{"compound": "NbMo₃SSe₇", "space_group": "P3m1, No. 156", "system": "neutral Cu interstitial (Cuᵢ), 36-atom simulation cell, with respect to the elemental phases", "method": "PET-OMat-S (machine-learned potential)", "remark": "doubtful: it includes the strain energy of another functional's geometry", "defect formation energy [eV]": 0.50}
{"compound": "TiTaNbRu₃", "space_group": "P4mm, No. 99", "system": "neutral Nb on the Ta site (Nb_Ta), 24-atom simulation cell, with respect to the elemental phases", "method": "vdW-DF-cx", "remark": "doubtful: it includes the strain energy of another functional's geometry", "defect formation energy [eV]": 0.38}
{"compound": "Zr₂S₃", "space_group": "R3̄, No. 148", "system": "neutral vacant Zr site (Va_Zr) (site 1 of 3), 40-atom supercell, Zr-rich conditions", "method": "PBEsol", "defect formation energy [eV]": 2.69}
{"compound": "RbFeO₆I", "space_group": "P312, No. 149", "system": "neutral native I interstitial (Iᵢ), 27-atom simulation cell, with respect to the elemental phases", "method": "r2SCAN", "defect formation energy [eV]": 2.74}